Simulation summary

We ran SOGGA on the RhLaSi2(001) surface (Cmcm) (8.4 Å film) and found that its work function is 3.84 eV. We ran HISS+SOC on the Al5Ni4Nb(101) surface (P4/mmm) (8.4 Å film) and found that its work function is 4.27 eV.